Computed values

## tetragonal P42/nmc phase of Hf0.5Zr0.5O2 with Al (12.5% of cation sites) and Ce (6.25% of cation sites), charge-balanced by vacancies on 3.12% of the O sublattice, cell and ions relaxed to zero stress, single Hf13Zr13Al4Ce2O62 SQS cell
HSE06 on r2SCAN+rVV10 geometries results
remark: the same calculation in r2SCAN+rVV10 missed its lab check; the tetragonal cell is distorted, and is tetragonal only on average
energy above the polar orthorhombic phase (Pca2_1): -60.7 meV per formula unit

## HF on the bare (110) surface of rutile TiO2, coverage 0.87 per nm², reacted: split into F (on Ti) and H (on O), 1 F-H bond opened
HSE06-D3//r2SCAN+rVV10 results
remark: not checked against measurements; depends on the slab's thickness
adsorption energy with surface reaction, referenced to the gas-phase molecule (exothermic negative): -1.63 eV

## Al-doped polar orthorhombic Hf0.5Zr0.5O2 (Pca2₁) with Al on 6.25% of cation sites and charge-compensating vacancies on 1.56% of O sites, epitaxially strained to the (001) plane of the polar phase at 0% biaxial strain, in its own lowest-energy orientation, single Hf15Zr15Al2O63 SQS
r2SCAN results
remark: not checked against measurements
energy difference from the polar Pca2_1 film, E − E_film(Pca2_1): 0.0 meV per formula unit

## aqueous cleavage of the B-O bond of [B(OH)F2-OSiH3]⁻ (a cluster model of borosilicate glass) by F⁻, 3 more waters included explicitly, 1 mol dm⁻³ etchant, proceeds dissociatively
r2SCAN-D4/SMD//B3LYP-D4 results
remark: this method missed its lab check; no saddle was found, so a constrained structure stands in for it; in ωB97M-V/SMD it lies below a neighboring minimum, so is no barrier from that side; continuum solvation is poor at so high a charge
Gibbs energy of the first transition state relative to the separated reactants (B-O breaks, 25 °C): 107.8 kJ/mol
ΔG‡(TS2) with respect to the separated reactants for B–F bond formation at 25 °C: 107.0 kJ/mol

## hydrogen-passivated Si(100)-2×1 surface with one H bonded to each dimer Si atom, reaction Si-H* + SiMe3(NHSiMe3) → Si-SiMe3* + SiMe3(NH2) (ligand exchange on a hydrogen-ended surface), in-plane supercell area of 1.18 nm²
r2SCAN+rVV10 results
remark: not checked against measurements
reactant adsorption energy (negative if bound): -0.49 eV
ΔE_rxn (separated reactants → separated products): 0.29 eV
energy of the adsorbed products relative to the separated reactants, prior to desorption: -0.11 eV
energy change on desorption of the product molecule (adsorbed → gas): 0.40 eV

## CHNH(ads) on Mo3Si(110) with Si termination
rev-vdW-DF2 results
remark: this method missed its lab check
E_form (ref. CH4(g), NH3(g), H2(g)): 1.25 eV

## Mg2Ir5ZnB2 in P4/mbm, r2SCAN structure
r2SCAN + Boltzmann transport with a constant mean free path results
remark: this method missed its lab check; a component's sign depends on the scattering that is assumed; so anisotropic that a polycrystal's value can lie far from the mean
ordinary Hall coefficient R0 at 295 K in a weak field parallel to a (negative for electron-like carriers): 2.38 ×10⁻¹⁰ m³/C
ordinary weak-field Hall coefficient at 295 K with the field along the c axis (negative for electron-like carriers): -1.61 ×10⁻¹⁰ m³/C
direction-averaged ordinary low-field Hall coefficient RH at 295 K (negative for electrons): 1.05 ×10⁻¹⁰ m³/C

## the gas-phase dissociative ionization e⁻ + ZrCl3(NHtBu) → ZrCl2(NHtBu)⁺ (rearranged) + Cl + 2 e⁻
PBE0-D3(BJ)//ωB97X-D3(BJ) results
remark: not checked against measurements
reaction threshold energy from thermochemistry at 0 K: 11.52 eV

## O_i in a-In-Ga-Zn-O (In:Ga:Zn = 3:2:1), at a site where it rests at charge 0 as a peroxide ion, with O bonded to In at 2.15 Å, Zn at 2.17 Å, In at 2.55 Å, and O bonded to Ga at 1.88 Å, Zn at 2.19 Å
HSE06 results
remark: a learned potential made the glass; not checked against measurements, and a related check on crystals missed; one site in one model
transition level ε(0/2−) measured from the VBM: 1.60 eV

## gaseous RuCl, name: ruthenium monochloride
ωB97X-D3(BJ) results
Hirshfeld charge on Ru: 0.36 e
Hirshfeld charge on Cl: -0.36 e
Hirshfeld spin population on the Ru atom: 2.89
Hirshfeld spin population on the Cl atom: 0.11

## amorphous In2O3, O atom (bonded to 3 In; 3.58 Å from the defect) at interstitial H (charge -1; as H on metal; nearest metals In at 1.7 Å, In at 2.0 Å, In at 3.0 Å, In at 3.1 Å and In at 3.1 Å)
HSE06 on r2SCAN geometries results
remark: such values missed their lab check; a learned potential made the glass; usually not the lowest form at this charge; includes a lasting rearrangement of the glass
NQCC C_Q for ¹⁷O: 5.54 MHz

## Mg substitutional at the Mo site of freestanding single-layer 2H-MoS2
dielectric-dependent range-separated hybrid r2SCAN results
remark: such values missed their lab check
transition level ε(1+/0) measured from the VBM: 0.47 eV
transition level ε(1+/0) measured down from the CBM: 2.29 eV
(+1/0) charge transition level relative to the vacuum level: -6.19 eV
transition level ε(0/1−) measured from the VBM: 1.39 eV
transition level ε(0/1−) measured down from the CBM: 1.36 eV
(0/-1) charge transition level relative to the vacuum level: -5.27 eV

## reaction Ti(CH3CH(CH3)O)3* → Ti(CH3CH(CH3)O)2* + CH3CH(CH3)O* on N/Ti-terminated TiN(100)
rev-vdW-DF2 results
remark: this method puts whole depositions too far uphill
reaction energy with each species adsorbed separately: 0.85 eV

## amorphous InZnO_x (In/Zn = 1/3), O atom (neighbours In at 2.16 Å (which has 6 O), In at 2.16 Å (6 O), In at 2.18 Å (5 O), In at 2.32 Å (6 O)), melt-quench model no. 1, without defects, 1 eV smearing, energy calibration from the experimental ZnO peak position
r2SCAN with a full core hole results
remark: not checked against measurements; a learned potential made the glass
X-ray absorption cross-section σ at O K-edge peak 1 of 3: 0.97 Mb
peak absorption cross section at the oxygen K edge (2nd peak out of 3): 0.78 Mb
peak absorption cross section σ_peak at the oxygen K edge (3rd peak out of 3): 0.38 Mb

## cubic TeZn, P interstitial, each chemical potential set to the energy per atom of the pure element
rev-vdW-DF2 with HSE06 band edges results
remark: a lower state may be missing; not checked against measurements
defect formation energy with EF halfway between the VBM and CBM: 2.71 eV
favored charge state for the Fermi level at the gap center: -1 e

## Si-terminated HfSi(210) slab with CH3CCHC adsorbed (bulk axes b < c < a)
rev-vdW-DF2 results
nearest surface Si distance from adsorbate C: 1.94 Å
nearest surface Hf distance from adsorbate C: 2.15 Å
nearest surface Hf distance from adsorbate H: 2.19 Å
longest C-C bond length in the adsorbate: 1.52 Å
largest C-H bond length inside the adsorbate: 1.13 Å

## bare copper(111), reaction AlMe3 → AlMe2* + Me* (AlMe3 = trimethylaluminium), A = 0.88 nm² per cell
rev-vdW-DF2//r2SCAN+rVV10 results
remark: r2SCAN+rVV10 missed its lab check on barriers; a lower path may exist
barrier height measured from the adsorbed state: 0.18 eV
transition-state level, with the zero of energy at the separated reactants: -0.56 eV

## self-trapped holes (a peroxide at charge +2) in amorphous In-Ga-Zn oxide (In:Ga:Zn = 5:1:6), mean over sites at the top of the valence band, Fermi level at the conduction band minimum, against the perfect film
DD-PBE0 results
remark: a learned potential made the glass; not checked against measurements, and a related check on crystals missed
E_f (q = +2): 3.47 eV

## one added water molecule (whole or as two hydroxyls) in amorphous In-Zn oxide (In:Zn = 5:1), Fermi level at the conduction band minimum, against water vapour
HISS results
remark: a learned potential made the glass; not checked against measurements, and a related check on crystals missed; without dispersion
standard deviation over sites beside voids of the formation energy (charge 0, as two hydroxyls): 0.25 eV
standard deviation over sites beside voids of the formation energy (charge 0, as a whole molecule): 0.43 eV

## amorphous GaZnO_x (Ga/Zn = 1/5), O atom (bonded to 4 Zn; 2.75 Å from the defect) at interstitial H (charge -1; as H on metal; nearest metals Zn at 1.7 Å, Zn at 2.0 Å, Zn at 2.2 Å, Zn at 3.0 Å and Ga at 3.2 Å)
LAK on r2SCAN geometries results
remark: such values missed their lab check; a learned potential made the glass; usually not the lowest form at this charge
NQCC C_Q for ¹⁷O: 1.83 MHz

## reaction CuI* → Cu* + I* on Al-terminated θ-CuAl2(001) precovered with 10.9 Al per nm², in-plane cell area 1.46 nm²
rev-vdW-DF2 results
remark: the saddle has no imaginary mode on a rigid slab
r(Cu···I) of the scissile bond in the transition structure: 3.28 Å
transition-state net Bader charge of the adsorbate: -1.92 e
ZPE correction to Ea,fwd: -0.01 eV

## LaZn5 in No. 191, cell and coordinates from the r²SCAN meta-GGA
HSE06 results
ρλ along the a axis at constant λ: 20.8 ×10⁻¹⁶ Ω m²
c-axis ρ₀λ figure of merit in the constant-mean-free-path approximation: 13.6 ×10⁻¹⁶ Ω m²
resistivity-mean free path product ρλ in the constant-λ approximation (from the orientationally averaged conductivity): 17.7 ×10⁻¹⁶ Ω m²

## F_O in amorphous In-Ga-Zn-O (In:Ga:Zn = 2:1:1), on O site, pre-defect bond distances 1.98 Å to Zn and 2.07/2.15/2.28 Å to In
HSE06 results
remark: a learned potential made the glass; not checked against measurements; one site in one model
ΔE for filling V_O with ½F2 (q = 0 → +1, EF = E_CBM, negative if favorable): -3.99 eV
ΔE for filling V_O with ½F2 (q = +2 → +1, EF = E_CBM, negative if favorable): -4.32 eV

## oxygen-deficient, aluminum-doped HfO2 in the polar Pca21 structure (compensating vacancies on 1.56% of O sites, dopants on 6.25% of cation sites and filling adjacent cation layers one by one along the c axis), σ = 0, Hf30Al2O63 supercell
PBEsol results
remark: not checked against measurements
theoretical E_gap (counting any defect levels): 4.16 eV

## gas-phase dissociative ionization e⁻ + AlMe3(OH2) → AlMe2(OH2)⁺ + CH3 + 2 e⁻
r2SCAN-D4//ωB97X-D3(BJ) results
remark: not checked against measurements
reaction threshold energy from thermochemistry at 0 K: 8.45 eV

## wurtzite GaN alloyed with Mg and Hf at 16.7% and 16.7% of the cation sites, respectively, (0001) film, -2% epitaxial strain, one Ga32Mg8Hf8N48 SQS supercell, single-domain state
PBEsol results
remark: the same calculation in r2SCAN+rVV10 missed its lab check
effective thin-film piezoelectric coefficient d33,f (substrate-clamped, along the surface normal): 3.58 pm/V

## rhombohedral BaO3Ti, As interstitial, each chemical potential set to the energy per atom of the pure element
r2SCAN with HSE06 band edges results
remark: a lower state may be missing; not checked against measurements
defect formation energy with EF halfway between the VBM and CBM: 4.11 eV
favored charge state for the Fermi level at the gap center: 3 e

## amorphous GaZnO_x (Ga/Zn = 1/1), Ga atom (bonded to 4 O; to 5 O without the defect; 2.12 Å from the defect) at an O vacancy (charge +2; the missing O was bonded to 1 Ga and 3 Zn; nearest metals Ga at 2.1 Å, Zn at 2.2 Å, Zn at 2.2 Å, Zn at 2.2 Å and Ga at 3.0 Å)
LAK on r2SCAN geometries results
remark: such values missed their lab check; a learned potential made the glass; includes a lasting rearrangement of the glass
⁷¹Ga C_Q: -24.5 MHz

## gas-phase reaction WOCl4 + H2 → W(O)HCl3 + HCl
ωB97M(2)//PBE0-D3(BJ) results
remark: not checked against measurements
reaction enthalpy at 298 K: 66.3 kJ/mol

## NF3 precursor or reactant on an unpassivated α-Al2O3(0001) surface, undissociated, 0.73 molecules/nm²
r2SCAN+rVV10 results
remark: not checked against measurements; at best metastable, as a reacted form is lower in r2SCAN+rVV10
adsorption energy E_ads (negative = exothermic): -0.60 eV

## Ru(0001), with a quarter layer of O in hcp hollows (2×2), W atom (bonded to 6 C, and to 3 Ru of the surface) of intact adsorbed W(CO)6, coverage 0.99 per nm²
RPBE ΔSCF on r2SCAN+rVV10 geometries results
remark: its lab check passed, but had no case like this; its calibration, in a metal, may not carry over; at best metastable, as a reacted form is lower; less sure for a transition metal in a compound
W 4f7/2 core-level binding energy relative to EF (calibrated against one experimental peak): 31.36 eV

## amorphous Ga2O3 (a-Ga2O3), O atom (neighbours Ga at 1.88 Å (which has 5 O), Ga at 1.91 Å (5 O), Ga at 1.99 Å (5 O)), melt-quench model no. 1, without defects, 1 eV smearing, energy calibration from the experimental ZnO peak position
r2SCAN with a full core hole results
remark: not checked against measurements; a learned potential made the glass
X-ray absorption cross-section σ at O K-edge peak 1 of 3: 1.05 Mb
peak absorption cross section at the oxygen K edge (2nd peak out of 3): 0.77 Mb
peak absorption cross section σ_peak at the oxygen K edge (3rd peak out of 3): 1.04 Mb